First-principles data

Formula  Symmetry  Functional  Remark  Magnetization M [Bohr magnetons per atom]
Sc4Zr5C8  P-3m1  DFT (r2SCAN)  -  0.0
orthorhombic intermetallic YPd₅Tl  Cmmm  DFT (r2SCAN)  -  0.0
tetragonal calcium rhenium oxide (Ca₃Re₅O₂₀)  I4̄  DFT (r2SCAN)  the magnetic order is undecided  0.0
Ba3Y2O6  I4/mmm  DFT (r2SCAN)  -  0.0